First-principles data

1. molybdenite (MoS₂) (P6₃/mmc), Be_Mo defect, at the defect's most favorable μ limit: r2SCAN+rVV10 with HSE06 band edges (remark: further charges may be stable) formation energy for EF in the middle of the band gap 3.97 eV
2. Cu₂BeSiS₄ (I4̄2m), Cu_Be defect, at the defect's most favorable μ limit: r2SCAN with HSE06 band edges (remark: further charges may be stable) formation energy for EF in the middle of the band gap -0.52 eV
3. ordered Ca₃BiAs₀.₅P₀.₅ (P2₁/c), Va_Bi defect, at the defect's most favorable μ limit: r2SCAN+rVV10 with HSE06 band edges formation energy for EF in the middle of the band gap 1.96 eV
4. YAgTe2 (P-421m), Te vacancy, in the growth that favours it most: r2SCAN+rVV10 with HSE06 band edges formation energy for EF in the middle of the band gap 2.90 eV
5. TlSbP₂Se₆ (P2₁), Br_Se defect, 2a position (0.34, 0.41, 0.99), optimal growth conditions for forming this defect: r2SCAN+rVV10 with HSE06 band edges formation energy for EF in the middle of the band gap 0.95 eV
6. trigonal K₂GeF₆, O_F defect, at the defect's most favorable μ limit: r2SCAN with HSE06 band edges formation energy for EF in the middle of the band gap 1.75 eV
7. Ti₂Ni₂GaSb (I4̄2d), Va_Ti defect, at the defect's most favorable μ limit: r2SCAN with HSE06 band edges (remark: further charges may be stable) formation energy for EF in the middle of the band gap 3.03 eV
8. ordered Hg₀.₅Cd₀.₅Te (P4̄m2), Cd_Hg defect, at the defect's most favorable μ limit: r2SCAN+rVV10 with HSE06 band edges formation energy for EF in the middle of the band gap -0.01 eV
9. Ba(ClO₃)₂·H₂O (C2/c), F_O defect, 4e site (0, 0.8, 0.25), in equilibrium with the decomposition products of the host: r2SCAN with HSE06 band edges (remark: further charges may be stable) formation energy for EF in the middle of the band gap 2.90 eV
10. LaMg₂NbN₄ (Pmn2₁), Zr_La defect, at the defect's most favorable μ limit: r2SCAN with HSE06 band edges (remark: further charges may be stable) formation energy for EF in the middle of the band gap 0.60 eV
11. BaAl2Te4 (P4/nbm), Ni on Al's site, site 2c at 0.75 0.25 0, in the growth that favours it most: r2SCAN+rVV10 with HSE06 band edges formation energy for EF in the middle of the band gap 1.21 eV
12. Ba₄Nb₂O₉ (P6₃/m), Tm_Ba defect, Wyckoff 4f, x = 1/3, y = 2/3, z = 0.14, chemical potentials most favourable to this defect: r2SCAN with HSE06 band edges formation energy for EF in the middle of the band gap 0.35 eV